DFT results

Calculations on the aqueous conversion of [Ba(NH3)(H2O)8]²⁺ (capped square antiprismatic, singlet) to [Ba(NH3)(H2O)7]²⁺ (square antiprismatic, singlet) (balanced by liquid water) with ωB97M-V/SMD//B3LYP-D4 with no outer waters (remark: not checked against measurements) yield a change in standard Gibbs free energy at 25 °C of -10.7 kJ/mol.